| compound | space group | theory | result |
|---|---|---|---|
| Y4As3Sb | Cmmm | PET-OMAD-S (machine-learned potential) | mean atomic volume 25 Å³/atom |
| Rb2MnI4 | I4/mmm | HSE06 | largest local spin magnetic moment μ_spin 4.666 μ_B |